{"compound": "clean (0001) face of Al2O3 in the alpha phase", "system": "surface Al atom (bonded to 3 O, and to O of the adsorbate; 0.3 Å above the adsorbate-free surface's top heavy atom) beside intact adsorbed MoOCl4, surface coverage 0.73 nm⁻²", "method": "r²SCAN ΔSCF on r²SCAN+rVV10 geometries", "remark": "its lab check passed, but had no case like this; partly dissociated, with a bond stretched by over 18%; a bond of the surface opens", "Al 2p3/2 BE shift from the substrate signal [eV]": 0.12, "initial-state part of BE(Al 2p3/2) − BE(substrate Al 2p3/2) [eV]": -0.14, "final-state (screening) contribution to the Al 2p3/2 binding energy shift from the substrate line [eV]": 0.26}
{"compound": "bare NiAl(110)", "system": "surface Al atom (bonded to 6 Ni and 3 Al, and to O of the adsorbate; 0.1 Å above the adsorbate-free surface's top heavy atom) beside intact adsorbed COS, coverage 1.08 per nm²", "method": "PBEsol ΔSCF on r²SCAN+rVV10 geometries", "remark": "its lab check passed, but had no case like this; at best metastable, as a reacted form is lower", "Al 2p3/2 BE shift from the substrate signal [eV]": 0.52}
{"compound": "clean RuAl(110) slab", "system": "surface Al atom (bonded to 6 Ru and 3 Al, and to C of the adsorbate; level with the adsorbate-free surface's top heavy atom) beside reacted CF (split into C (on Al and Ru) and F (on Al and Ru)), surface coverage 1.00 nm⁻²", "method": "PBEsol ΔSCF on r²SCAN+rVV10 geometries", "remark": "its lab check passed, but had no case like this; other products may be lower", "Al 2p3/2 BE shift from the substrate signal [eV]": 0.54}
{"compound": "silanol-terminated SiO2 (α-cristobalite, (101) face) with 4.9 single ≡Si–OH sites per nm²", "system": "Al atom (bonded to 3 H and N, and to O of the surface) of intact adsorbed AlH3(NEtMe2), surface coverage 0.61 nm⁻²", "method": "r²SCAN ΔSCF on r²SCAN+rVV10 geometries", "remark": "not checked against measurements", "core-level Al 2p3/2 binding-energy shift (relative to Al bonded to 3 H and N in gaseous AlH3(NEtMe2)) [eV]": 0.13, "initial-state part of the Al 2p3/2 shift (relative to Al bonded to 3 H and N in gaseous AlH3(NEtMe2)) [eV]": 0.95, "final-state (screening) part of the Al 2p3/2 shift (relative to Al bonded to 3 H and N in gaseous AlH3(NEtMe2)) [eV]": -0.82}
{"compound": "bare AlN(10-10)", "system": "surface Al atom (bonded to 3 N, and to F of the adsorbate; 0.1 Å above the adsorbate-free surface's top heavy atom; Al-N 1.88 to 1.92 Å, Al-adsorbate F 1.68 Å; one of 2 alike) beside reacted SF6 (split into F3S (on N) and 3 × F (on Al)), coverage 1.08 per nm²", "method": "PBEsol ΔSCF on r²SCAN+rVV10 geometries", "remark": "its lab check passed, but had no case like this; other products may be lower", "Al 2p3/2 BE shift from the substrate signal [eV]": 0.79}